Computed values

Crystal; Space group; Method; Mean distance from the Ru site to its 5 nearest neighbours [Å]
Sr3Ru2S7; C2/m; PBEsol; 2.301